Calculated properties

The nickel interstitial in rutile O2Sn [P42/mnm] (charge state +2, 2 unpaired electrons) was studied in DFT-HSE06, where its Ni self-force constant along the softest principal axis equals 7.1 eV/Å², its middle eigenvalue of the on-site force-constant matrix of Ni equals 13.6 eV/Å² and its Ni self-force constant along the stiffest principal axis equals 34.7 eV/Å².